Computed values

With r2SCAN+rVV10, we obtain for hexagonal RbSbO₃ (P6₃22) a self-trapping energy EST of a hole of 1.12 eV and a STH level depth of 2.78 eV.
Calculations on rhombohedral CaSiB₂O₆ (R3̄) with DFT (r2SCAN) yield a self-trapping energy EST of a hole of 0.95 eV and a STH level depth of 2.38 eV.